Calculated properties

Task: estimate the LAK on r²SCAN geometries result for a Zn atom (bonded to 4 O; 3.24 Å from the defect) at an O vacancy holding one H (charge +1; as H on metal; the missing O was bonded to 1 Ga and 2 Zn; nearest metals Ga at 1.7 Å, Zn at 1.9 Å, Zn at 2.9 Å, Ga at 3.4 Å and Zn at 3.4 Å) in amorphous In-Ga-Zn-O (In:Ga:Zn = 1:1:4) (remark: such values missed their lab check; a learned potential made the glass).
Answer: ⁶⁷Zn C_Q 15.2 MHz